We ran r2SCAN with HSE06 band edges on Fe on Al's site in ScAl7N8 in Cm (an ordered alloy, on the 2a site with 4 N neighbours at a mean 1.91 Å, in the growth that favours it most, with chemical potentials relative to the elements of 0 eV for Fe and -2.23 eV for Al) (remark: the host itself is unstable; the chemical potentials are unsure; not checked against measurements) and found that its formation energy in the +2 charge state with the Fermi level at the valence band maximum is -0.54 eV, its formation energy in the +1 charge state with the Fermi level at the valence band maximum is 0.06 eV, its formation energy in the 0 charge state with the Fermi level at the valence band maximum is 1.11 eV, its formation energy in the -1 charge state with the Fermi level at the valence band maximum is 4.63 eV, its formation energy in the -2 charge state with the Fermi level at the valence band maximum is 9.67 eV and its ΔHf (EF = E_VBM + Eg/2) is 1.11 eV.
When Ta at an interstitial site in B3 aluminium arsenide (growth conditions chosen to minimise the dopant's formation energy, Ta chemical potential -0.38 eV referenced to the element) is calculated with r2SCAN with HSE06 band edges (remark: a lower state may be missing; not checked against measurements), the formation energy in the +2 charge state with the Fermi level at the valence band maximum is 1.83 eV, the formation energy in the +1 charge state with the Fermi level at the valence band maximum is 2.96 eV, the formation energy in the 0 charge state with the Fermi level at the valence band maximum is 4.56 eV, the formation energy in the -1 charge state with the Fermi level at the valence band maximum is 6.65 eV and the ΔHf (EF = E_VBM + Eg/2) is 3.92 eV.
When C on the Se site in gamma-indium(II) selenide (Wyckoff 3a site with 3 In neighbours, mean distance 2.65 Å, under the most favourable growth conditions, Δμ_C = 0 eV and Δμ_Se = -1.31 eV relative to the elemental phases) is calculated with r2SCAN+rVV10 with HSE06 band edges (remark: not checked against measurements), the formation energy in the 0 charge state with the Fermi level at the valence band maximum is 3.90 eV, the formation energy in the -1 charge state with the Fermi level at the valence band maximum is 4.21 eV, the formation energy in the -2 charge state with the Fermi level at the valence band maximum is 5.80 eV and the ΔHf (EF = E_VBM + Eg/2) is 3.63 eV.
When Ru at an interstitial site in 2H-molybdenum(IV) selenide (growth conditions chosen to minimise the dopant's formation energy, Ru chemical potential -0.09 eV referenced to the element) is calculated with r2SCAN+rVV10 with HSE06 band edges (remark: a lower state may be missing; not checked against measurements), the formation energy in the +2 charge state with the Fermi level at the valence band maximum is 2.53 eV, the formation energy in the +1 charge state with the Fermi level at the valence band maximum is 2.96 eV, the formation energy in the 0 charge state with the Fermi level at the valence band maximum is 3.45 eV, the formation energy in the -1 charge state with the Fermi level at the valence band maximum is 4.28 eV, the formation energy in the -2 charge state with the Fermi level at the valence band maximum is 5.40 eV and the ΔHf (EF = E_VBM + Eg/2) is 3.45 eV.
We ran r2SCAN with HSE06 band edges + a polaron self-interaction correction on vanadium on the Si site in 3C-carborundum in F-43m, no. 216 (best-case growth conditions for incorporation, μ_V = -1.21 eV and μ_Si = -0.59 eV with the elemental standard states as zero) (remark: not checked against measurements) and found that its formation energy in the 0 charge state with the Fermi level at the valence band maximum is 2.54 eV.
When Cl on the O site in A-lanthanum(III) oxide (occupying 1a, 6 La + 6 O coordination at an average 2.94 Å, most favourable growth limit (Cl at -4.38 eV, O at -6.12 eV relative to the elements)) is calculated with r2SCAN with HSE06 band edges (remark: a lower state may be missing; not checked against measurements), the formation energy in the +1 charge state with the Fermi level at the valence band maximum is -3.11 eV and the ΔHf (EF = E_VBM + Eg/2) is -0.47 eV.
When Pb on Hf's site in monoclinic HfO2 in P21/c (in the growth that favours it most, with chemical potentials relative to the elements of -1.39 eV for Pb and -9.21 eV for Hf) is calculated with r2SCAN with HSE06 band edges (remark: not checked against measurements), the formation energy in the 0 charge state with the Fermi level at the valence band maximum is 1.17 eV, the formation energy in the -1 charge state with the Fermi level at the valence band maximum is 4.30 eV, the formation energy in the -2 charge state with the Fermi level at the valence band maximum is 7.27 eV and the ΔHf (EF = E_VBM + Eg/2) is 1.17 eV.
When P on O's site in β-Ga2O3 in C2/m (on the 4i site with 3 Ga neighbours at a mean 1.87 Å, in the growth that favours it most, with chemical potentials relative to the elements of -0.64 eV for P and -3.21 eV for O) is calculated with r2SCAN with HSE06 band edges (remark: an unsure finite-size correction; not checked against measurements), the formation energy in the +5 charge state with the Fermi level at the valence band maximum is -7.23 eV, the formation energy in the +4 charge state with the Fermi level at the valence band maximum is -4.81 eV and the formation energy in the +3 charge state with the Fermi level at the valence band maximum is -3.05 eV.
When Pt on Si's site in Si2ON2 in Cmc21 (with the pure elements as reservoirs) is calculated with hybrid DFT (HSE06) (remark: a hybrid suits this metal reservoir poorly; not checked against measurements), the formation energy in the -3 charge state with the Fermi level at the valence band maximum is 20.45 eV and the formation energy in the -4 charge state with the Fermi level at the valence band maximum is 26.05 eV.
We ran r2SCAN+rVV10 with HSE06 band edges on Zr on Sn's site in α-SnO in P4/nmm (in the growth that favours it most, with chemical potentials relative to the elements of -5.56 eV for Zr and 0 eV for Sn) (remark: an unsure finite-size correction; the defect may not keep this charge in a larger cell; not checked against measurements) and found that its formation energy in the +2 charge state with the Fermi level at the valence band maximum is 3.15 eV.
When Ru on the Ta site in B-tantalum(V) oxide (chemical potentials referenced to the elemental phases) is calculated with hybrid DFT (HSE06) (remark: a hybrid suits this metal reservoir poorly; not checked against measurements), the formation energy in the -1 charge state with the Fermi level at the valence band maximum is 10.14 eV, the formation energy in the -2 charge state with the Fermi level at the valence band maximum is 13.20 eV and the formation energy in the -3 charge state with the Fermi level at the valence band maximum is 17.09 eV.
When Mg on the In site in indium monoantimonide-I (best-case growth conditions for incorporation, μ_Mg = -0.82 eV and μ_In = -0.41 eV with the elemental standard states as zero) is calculated with r2SCAN+rVV10 with HSE06 band edges (remark: an unsure finite-size correction; not checked against measurements), the formation energy in the -1 charge state with the Fermi level at the valence band maximum is 0.66 eV and the ΔHf (EF = E_VBM + Eg/2) is 0.48 eV.